Calculated properties

Calculations on L12 Co3Ti [Pm-3m, cubic] ((111) plane strained biaxially by -2.4%) with MEAM (force field) (remark: without LO-TO splitting) yield a highest zone-center phonon of 306 cm-1.
Calculations on distrontium cuprate [Immm, orthorhombic] (+1% axial strain in the [001] direction) with PET-MAD-S 1.6 (machine-learned potential) (remark: without LO-TO splitting) yield a highest zone-center phonon of 530 cm-1.
With r²SCAN, we obtain for Zn2Pb2Se3Te [R3m, rhombohedral] (in the Cd2Zn2Se3Te lattice) (remark: without LO-TO splitting) a highest zone-center phonon of 258 cm-1.
Calculations on CuAuAgSbTe4 [P222, orthorhombic] with HSE06 (remark: without LO-TO splitting) yield a highest zone-center phonon of 151 cm-1.
Calculations on Ni2PtMo [I4/mmm, tetragonal] with GGA-PBEsol (remark: without LO-TO splitting) yield a highest zone-center phonon of 244 cm-1.
With SevenNet-0 (machine-learned potential), we obtain for Cu2LuLaO2S2 [P4mm, tetragonal] (remark: without LO-TO splitting) a highest zone-center phonon of 503 cm-1.
With HSE06, we obtain for ZnHg2Mg3S6 [P3m1, trigonal] (in the Cd3Hg2ZnS6 lattice) (remark: without LO-TO splitting) a highest zone-center phonon of 374 cm-1.
Calculations on Pt2Ta [Immm, orthorhombic] with WC (remark: without LO-TO splitting) yield a highest zone-center phonon of 176 cm-1.
Calculations on Cu2CaSiO4 [I-42m, tetragonal] with r²SCAN (remark: without LO-TO splitting) yield a highest zone-center phonon of 881 cm-1.
Calculations on Mo2STe3 [P-3m1, trigonal] ((0001) biaxial strain, ε∥ = -3%, ε⊥ = 0) with r²SCAN+rVV10 (remark: without LO-TO splitting) yield a highest zone-center phonon of 418 cm-1.
Calculations on strontium metaphosphate [P-31m, trigonal] with r²SCAN (remark: without LO-TO splitting) yield a highest zone-center phonon of 918 cm-1.
With vdW-DF2, we obtain for GaAuPdHf [F-43m, cubic] (remark: without LO-TO splitting) a highest zone-center phonon of 105 cm-1.
Calculations on SnPbSe2 [P4/mmm, tetragonal] with HSE06 (remark: without LO-TO splitting) yield a highest zone-center phonon of 88 cm-1.
Calculations on ScGa2 [Cmcm] with HSE06 (remark: without LO-TO splitting) yield a highest zone-center phonon of 276 cm-1.
With HSE06, we obtain for Hf2CuAs3 [P-4m2, tetragonal] (remark: without LO-TO splitting) a highest zone-center phonon of 224 cm-1.
With HSE06, we obtain for Pt2RhSc [P4/mmm, tetragonal] (remark: without LO-TO splitting) a highest zone-center phonon of 244 cm-1.
With GGA-PBEsol, we obtain for Au2Mg2Ba [I4/mmm, tetragonal] (remark: without LO-TO splitting) a highest zone-center phonon of 257 cm-1.
Calculations on AuPt [P-6m2] with rev-vdW-DF2 (remark: without LO-TO splitting) yield a highest zone-center phonon of 131 cm-1.
With GGA-PBEsol, we obtain for PdHf2 [I4/mmm, tetragonal] (remark: without LO-TO splitting) a highest zone-center phonon of 174 cm-1.
With r²SCAN+D3(BJ), we obtain for BiAsSe [C2/m, monoclinic] (pressure: 1 GPa) (remark: without LO-TO splitting) a highest zone-center phonon of 226 cm-1.
With HSE06+D3(BJ), we obtain for ScTeBr [C2/m, monoclinic] (remark: without LO-TO splitting) a highest zone-center phonon of 304 cm-1.
With MACE-MPA-0 (machine-learned potential), we obtain for AuPtHf2 [Cmmm, orthorhombic] (remark: without LO-TO splitting) a highest zone-center phonon of 130 cm-1.
Calculations on GaInSe2 [P3m1, trigonal] (pressure: 2 GPa) with rVV10 (remark: without LO-TO splitting) yield a highest zone-center phonon of 260 cm-1.
With r²SCAN, we obtain for BiAg4K2As [Pmm2, orthorhombic] (remark: without LO-TO splitting) a highest zone-center phonon of 172 cm-1.